DFT results

Q: What does r²SCAN+rVV10 give for CO2 in R-3c (remark: doubtful)?
A: The hole mass (harmonic mean over directions) is 5.114 m_e.